Computed values

With DD-PBE0 on HSE06 geometries, we obtain for a Mg–vacancy defect pair (Mg_{Al}–Vac_{O}) in alpha-aluminium oxide (charge 0, spin 1/2, about C1 symmetry, nucleus: Al with 5 O at 1.80 to 1.96 Å, 2.91 Å from the atom with the most spin) (remark: the isotropic part lacks core polarization) an isotropic hyperfine parameter a for ²⁷Al of 52.9 MHz and an axial part b of the aluminum-27 hyperfine interaction (A∥ = A_iso + 2b) of 8.12 MHz.
Calculations on an interstitial C atom (C_{i}) in wurtzite aluminum nitride (charge +1, spin 1/2, about Cs symmetry, nucleus: Al with 3 N at 1.85 to 1.86 Å and 1 C at 1.95 Å, 2.72 Å from the atom with the most spin, mean of 2 alike) with DD-PBE0 on HSE06 geometries (remark: the isotropic part lacks core polarization) yield an isotropic hyperfine parameter a for ²⁷Al of 131 MHz and an axial part b of the aluminum-27 hyperfine interaction (A∥ = A_iso + 2b) of 14.9 MHz.